We ran r²SCAN+rVV10//rev-vdW-DF2 on the reaction CCHCHCHC* → CCHCHCC* + H* on Al-terminated D023-ZrAl3(110) (remark: not checked against measurements) and found that its ΔE_r (each adsorbed species calculated separately) is 0.18 eV.
We ran HSE06 on F substituting for O adjacent to Si substituting for Hf in ferroelectric orthorhombic HfO2 (charge 0, spin 1/2, on the O site with 3 Hf at a mean 2.10 Å, about C1 symmetry, nucleus: O with 1 Si at 1.69 Å and 2 Hf at 2.17 to 2.34 Å, 1.69 Å from the atom with the most spin) (remark: this charge is never the stable one; the electron may be partly the host's own) and found that its oxygen-17 hyperfine interaction tensor eigenvalue closest to zero is -68.8 MHz, its intermediate-magnitude principal value of the ¹⁷O hyperfine tensor is -69.6 MHz, its ¹⁷O HFC principal value A_ii (greatest in magnitude) is -103 MHz and its core correction A_1c to the ¹⁷O Fermi-contact hyperfine coupling is 7.53 MHz.
When the aqueous equilibrium [MoO(OH)3(H2O)] + HSO4⁻ + H⁺ ⇌ [MoO(SO4)(OH)(H2O)3] (ligand, in any protonation state: sulfate) is calculated with ωB97M-V/SMD//B3LYP-D4 with no outer waters and a literature proton hydration energy (remark: not checked against measurements, and ωB97M-V/SMD's mean absolute error on binding constants is 9.3 log units), the log K at 25 °C is -0.6 and the standard Gibbs free energy change for the reaction at 25 °C is 3.7 kJ/mol.
We ran r2SCAN on an added nitrogen atom in amorphous Ru72B28 (avg. across cells) (remark: not checked against measurements; a most stable site has a host atom moved to another place, and a lower one may have been missed; a learned potential made the glass) and found that its ΔZPE of the solution energy at the ground-state site, from gas-phase N2 is 0.03 eV.
When a surface Co atom (bonded to 7 Si, and to In of the adsorbate; 0.6 Å below the adsorbate-free surface's top heavy atom) beside intact adsorbed InMe3 on pristine CoSi2(111) terminated by a complete Si–Co–Si triple layer (coverage 0.91 × 10¹⁴ cm⁻²) is calculated with RPBE ΔSCF on r²SCAN+rVV10 geometries (remark: its lab check passed, but had no case like this; at best metastable, as a reacted form is lower), the Co 2p3/2 binding energy shift relative to the substrate peak is -0.25 eV.
When an O atom (bonded to 3 In and 1 Ga; 3.41 Å from the defect) at an O vacancy with one H 3.4 Å away (charge -1; as H on metal; the missing O was bonded to 3 In and 1 Zn; the metals nearest to the vacant site are Ga at 1.6 Å, In at 1.7 Å, In at 2.4 Å, Zn at 3.0 Å and In at 3.6 Å) in amorphous indium gallium zinc oxide with an atomic ratio of In:Ga:Zn = 2:1:1 is calculated with r2SCAN (remark: such values missed their lab check; a learned potential made the glass; metals trap two of the electrons, and in HSE06 such forms are almost never as stable as charge +1), the ¹⁷O quadrupole coupling constant (C_Q) is 1.83 MHz and the EFG asymmetry parameter η is 0.46.
We ran r²SCAN ΔSCF on the nearest metal to an H on metal at an O vacancy holding one H (charge +1) in non-crystalline In-Ga oxide of metal composition In:Ga = 1:1 (remark: not checked against measurements; a learned potential made the glass; without the cell's charged background, about 0.2 eV higher per unit of positive charge; some sites aren't minima in HSE06; some sites include a lasting rearrangement of the glass) and found that its In 3d binding energy minus its mean value in the defect-free film (averaged over 7 In sites) is 0.22 eV, its min. ΔBE(In 3d) (7 In sites, vs. mean In BE of the defect-free film) is -0.15 eV, its In 3d BE shift vs. the defect-free film's In mean (highest of 7 sites occupied by In) is 0.52 eV, its In 3d core-level binding energy shift relative to the In average in the defect-free film, averaged over the 3 sites bonded to 4 O and 1 H is 0.32 eV and its In 3d core-level binding energy shift relative to the In average in the defect-free film, averaged over the 3 sites bonded to 5 O and 1 H is 0.07 eV.
We ran r²SCAN+rVV10 on antipolar orthorhombic (Pbca) HfO2 with Ho on 12.5% of the cation sites and compensating vacancies on 3.12% of the O sites (stress-free, one quasi-random Hf28Ho4O62 cell) and found that its average volume per cation is 33.75 Å³.
When a single Ir adatom on monolayer MoS2 under 1.5% of biaxial tension is calculated with r²SCAN+rVV10 (remark: this method missed its lab check on barriers), the E_d (hopping, easiest direction) is 0.987 eV.
We ran r²SCAN on HSE06 geometries on Co on Ti's site in anatase TiO2 [I41/amd] (charge +1, spin 1, about Cs symmetry, nucleus: O with 1 Co at 1.90 Å and 2 Ti at 1.92 to 1.98 Å, 1.9 Å from the atom with the most spin, mean of 2 alike) (remark: a lower, rearranged state exists) and found that its C_Q(¹⁷O) is -5.48 MHz and its net spin within the atom's Voronoi cell is -0.026 electrons.
When one impact of a neutral 50 eV Ar atom on NH2- and NH-terminated a-Si3N4 (rearranged structure) (normal incidence, impact parameter 1.32 Å to N (3.1 Å below the top) and 1.86 Å to another N (2.8 Å below the top), slab at 0 K, depths below the host's highest atom, negative above it) is calculated with r²SCAN molecular dynamics (remark: one trajectory, not a mean; a learned potential made the glass), the nearest-neighbor distance d_NN of the projectile at 25.9 fs is 1.41 angstrom, the nearest-neighbor distance d_NN of the projectile at 32.7 fs is 1.86 angstrom, the nearest-neighbor distance d_NN of the projectile at 60.8 fs is 2.48 angstrom, the nearest-neighbor distance d_NN of the projectile at 107.5 fs is 2.46 angstrom, the nearest-neighbor distance d_NN of the projectile at 176.9 fs is 2.62 angstrom and the nearest-neighbor distance d_NN of the projectile at 219.8 fs is 2.91 angstrom.
We ran r2SCAN on an In atom (bonded to 5 O; 3.90 Å from the defect) at an O vacancy holding two H (charge +2; as one H on metal and a hydroxyl; the missing O was bonded to 3 In and 1 Ga; nearest metals In at 2.1 Å, In at 2.2 Å, Ga at 2.4 Å, In at 2.4 Å and Ga at 3.7 Å) in amorphous indium gallium zinc oxide with an atomic ratio of In:Ga:Zn = 3:2:1 (remark: not checked against measurements; a learned potential made the glass; without the cell's charged background, about 0.2 eV higher per unit of positive charge; with the core hole its sign may differ) and found that its initial-state chemical shift of the In 1s binding energy from its mean in the defect-free film is -0.23 eV and its initial-state In 1s core-level binding energy shift relative to the same atom in the defect-free structure is 0.01 eV.
We ran RPBE on r²SCAN geometries on Ni substituting for Ir in IrSi [Pnma] (remark: not checked against measurements) and found that its heat of solution of nickel (references: bulk Ni and bulk Ir) is 0.07 eV.
We ran RPBE//rev-vdW-DF2 on dissociation of adsorbed SiH2Cl2 into SiHCl2* and H* on Si-terminated NbSi2(10-12) bearing 3.9 N(CH3)2 per nm² (simulation cell of 1.53 nm² in the surface plane) (remark: the surface itself rearranges; the layer rearranges into a higher form than its reference, and a lower one may exist; getting through the layer probably has a higher barrier; it binds differently on the clean surface) and found that its ΔE_TS relative to the clean surface (gas-phase reference for both) is 1.22 eV.
We ran r²SCAN on r²SCAN+rVV10 geometries on a C atom (bonded to O and Co, and to 3 Ru of the surface; one of 3 alike) of intact adsorbed Co(CO)3(NO) on Ru(0001) slab with an ordered (2×2) overlayer of O adatoms in threefold hcp positions (¼ monolayer) (coverage 0.99 × 10¹⁴ cm⁻²) and found that its net Bader charge of the carbon atom in the ground state is 0.51 e, its QTAIM charge of C in the presence of the core hole, including the hole's charge is -0.20 e and its increase in the adsorbate's Bader electron population with the core hole (an overestimate of the charge transfer) is 1.09.
When a loss peak (mostly the O-H stretch of hydrogen-bonded OH bonded to Ga and In) in the infrared difference spectrum (after less before, reacting groups only, field normal to the surface, 20 cm-1 line width) of the step O-H* + AlMe3 → O-AlMe2* + CH4 on amorphous InGaZnO4 with 6.9 OH/nm² (lateral cell size 1.2 nm²) is calculated with r²SCAN+rVV10 (remark: such values missed their lab check in r2SCAN+rVV10; one small patch, and a learned potential made the glass; the product may have lower forms), the harm. freq. is 3369 cm⁻¹.
We ran rev-vdW-DF2 on atomic H adsorbed on Al-terminated RuAl(100) precovered with 2.5 Me-amd per nm² (1.61 nm² cell, Me-amd: N,N'-dimethylacetamidinate) (remark: this method missed its lab check on clean surfaces; the clean surface's cell may differ in width) and found that its shift in adsorption energy vs. the clean surface (positive if weaker) is -0.20 eV.
We ran r²SCAN ΔSCF on r²SCAN+rVV10 geometries on an N atom (in C8H24HfN4; bonded to 2 C and Hf; one of 3 alike) of reacted Hf(NMe2)4 (turned into C8H24ClHfN4 (with Cl from the slab, on Ge)) on Ge(100)-(2×1), with one Cl on each dimer atom (coverage 0.78 per nm²) (remark: not checked against measurements; other products may be lower) and found that its ΔE_B(N 1s) vs. N bonded to 2 C and 1 Hf in Hf(NMe2)4(g) is -0.22 eV, its ΔBE_initial(N 1s) relative to N bound to 2 C and Hf in gas-phase TDMAHf is 0.99 eV and its screening contribution ΔE_scr to the N 1s XPS shift from N with 2 C and one Hf as nearest neighbours in Hf(NMe2)4 vapour is -1.21 eV.
We ran RPBE on rescaled rev-vdW-DF2 geometries on outward nitrogen transport at the (111)-oriented molybdenum surface (9.7 at./nm² of adsorbed N (5 per simulation cell), weakest-bound atom migrating from the deeper (2.15–4.3 Å) to the shallower (≤ 2.15 Å) subsurface region, most stable site in each, others as surface spectators) (remark: not checked against measurements; the layer reconstructs the surface, and other reconstructions may be lower; a whole plane shifted sideways, so it may depend on the slab's size; the saddle leads to a state with another adatom moved) and found that its overall activation barrier E_a (not ZPE-corrected) is 0.81 eV.
We ran r²SCAN with HSE06 band edges on Cr substituting for Zr in ordered Hf0.5Zr0.5O2 [Cmmm] (atoms exchanged with reservoirs of the pure elements) (remark: not checked against measurements) and found that its formation energy (E_F = E_g/2) is 4.66 eV and its most stable charge state with the Fermi level at midgap is -1 e.
We ran HSE06 on Al substituting for Ga adjacent to Ca substituting for Ga in wurtzite GaN (charge +1, spin 1, about C1 symmetry, nucleus: Ga with 4 N at 1.91 to 1.98 Å, 4.07 Å from the atom with the most spin) (remark: the isotropic part lacks core polarization) and found that its gallium-69 contact hyperfine constant is -42.8 MHz and its axial hyperfine coupling constant b of ⁶⁹Ga (with A∥ = a + 2b) is 0.94 MHz.
When SiH2Cl2 adsorbed on Si-terminated C54-TiSi2(111) precovered with 5.9 I per nm² (1.36 nm² cell) is calculated with rev-vdW-DF2 (remark: the surface itself rearranges; the layer rearranges into a lower form than its reference), the net charge of the adsorbed species by Bader analysis is -0.04 e, the ΔΦ_ads is 0.15 eV and the ω_max of the adsorbate (harmonic) is 2211 cm⁻¹.
When SiCl3CH3 adsorbed on Ni/Si-terminated NiSi(010) (axes b < a < c) is calculated with rev-vdW-DF2, the change in zero-point vibrational energy (ZPVE) upon adsorption is 0.01 eV, the net charge of the adsorbed species by Bader analysis is -0.04 e, the Δφ on adsorption at 1.16 nm² per adsorbate is -0.26 eV and the ω_max of the adsorbate (harmonic) is 3037 cm⁻¹.
We ran r2SCAN on Bi substituting for Al in Ru2Al3 [I4/mmm] (most stable of the symmetry-inequivalent sites, chemical-potential limits from the pure elements or the onset of spontaneous vacancies, other compounds neglected) (remark: not checked against measurements) and found that its defect formation energy of dissolved Bi, Ru-rich chemical potentials, bulk Bi reference is 1.78 eV and its defect formation energy of dissolved Bi, Al-rich chemical potentials, bulk Bi reference is 3.06 eV.
We ran r2SCAN on V_C close to the interface between nitrided SiO2 and the polar faces of 4H-SiC (3.8 Å into the 4H-SiC from interface 1, the Si face, (0001), of 4H-SiC against nitrided SiO2, at a site bonded to 4 Si) (remark: one site in one model; a metastable level in HSE06; the same calculation in HSE06 missed its lab check) and found that its 0/-1 CTL referenced to the 4H-SiC VBM is 2.15 eV and its -1/-2 CTL referenced to the 4H-SiC VBM is 2.06 eV.
When the reaction Ge-Se + NH3 → Ge-NH2 + H-Se of one molecule with one Ge-Se bond in a-GeSe2 (with the unreacted molecule near a typical 2.35 Å bond between the Ge to be attacked (4 Se neighbors) and the leaving Se (2 Ge neighbors, bond angle 107°)) is calculated with r²SCAN+rVV10 (remark: a learned potential made the glass), the Bader effective charge of the Ge being attacked is 0.98 e, the net atomic charge of the leaving Se from Bader analysis is -0.47 e, the AIM charge on the nitrogen atom from the reactant molecule is -1.23 e and the Bader charge on the transferred H atom is 0.41 e.
When the reaction O-VCl3* + H2O + H2O → O-VCl2(OH)* + HCl + H2O (co-reactant's ligand exchange; following O-H* + VCl4 → O-VCl3* + HCl; the grafted V is bonded to one O and one OH of the surface) on hydroxylated α-cristobalite SiO2(101) with 4.9 single silanols per nm² (1.63 nm² slab cell) is calculated with transition-state theory on RPBE//r²SCAN+rVV10 (remark: r2SCAN+rVV10 missed its lab check on barriers; the products lie above the transition state), the log10 of the surface reaction rate constant in s⁻¹, starting from the adsorbed state, at 100 °C is 3.1, the log10 of the surface reaction rate constant in s⁻¹, starting from the adsorbed state, at 200 °C is 5.0, the log10 of the surface reaction rate constant in s⁻¹, starting from the adsorbed state, at 300 °C is 6.2 and the log10 of the surface reaction rate constant in s⁻¹, starting from the adsorbed state, at 400 °C is 7.1.
We ran r2SCAN on a Ga atom (bonded to 5 O; 3.62 Å from the defect) at an O vacancy holding one H (charge -1; as H on metal; the missing O was bonded to 1 In and 2 Ga; nearest metals Ga at 1.3 Å, Ga at 2.0 Å, In at 2.2 Å, Ga at 3.5 Å and Ga at 3.6 Å) in non-crystalline In-Ga oxide of metal composition In:Ga = 1:5 (remark: not checked against measurements; a learned potential made the glass; metals trap two of the electrons, and in HSE06 such forms are almost never as stable as charge +1; without the cell's charged background, about 0.2 eV higher per unit of positive charge; with the core hole its sign may differ) and found that its initial-state chemical shift of the Ga 1s binding energy from its mean in the defect-free film is -0.17 eV and its initial-state Ga 1s core-level binding energy shift relative to the same atom in the defect-free structure is -0.14 eV.
When the reaction Hf(CH3O)(MeCp)2(NH)* + H* → Hf(MeCp)2(NH)* + CH3OH* on Hf/N-terminated HfN(100) is calculated with rev-vdW-DF2 (remark: this method puts whole depositions too far uphill; an adsorbate's ring lies on the surface, and has nearly left its metal), the ΔE_r (each adsorbed species calculated separately) is 1.10 eV.
When an In atom (bonded to 6 O; 2.73 Å from the defect) at interstitial H (charge +1; as a hydroxyl; nearest metals In at 2.5 Å, In at 2.6 Å, In at 2.6 Å, In at 2.7 Å and In at 3.2 Å) in amorphous In-Ga-Zn oxide (In:Ga:Zn = 10:1:1) is calculated with LAK on r²SCAN geometries (remark: such values missed their lab check, which had only other elements; a learned potential made the glass), the QCC C_Q for In-115 is -102 MHz.
We ran HSE06 on Zn_Si defect near the interface between amorphous SiO2 and the amorphous InGaZnO4 beneath it (interface 1, depth 1.1 Å into a-SiO2, 4 oxygen neighbors) (remark: one site in one model) and found that its net spin magnetic moment in charge state -1 is 1 Bohr magnetons, its nearest-neighbour distance of the Zn atom (Zn–O), q = -1 is 1.973 angstrom, its q_IAO(Zn), charge state -1 is 1.54 e and its largest Hirshfeld atomic magnetic moment, on O, in charge state -1 is 0.88 Bohr magnetons.
When a bilayer of SnSSe (S-Sn-Se from the bottom) on ZrSe2 with its upper layer shifted 5/6 of the cell's long diagonal from AbC CaB stacking (sites lettered from the bottom, anions in capitals, strained to a common lattice, AbC AbC is at 1/3) is calculated with r²SCAN+rVV10 (remark: not checked against measurements), the E − E(AbC AbC) is 59.81 meV per unit cell, the vdW gap d_vdW (atomic plane to atomic plane) is 3.461 angstrom and the out-of-plane potential difference (top minus bottom, in vacuum) is 344.4 mV.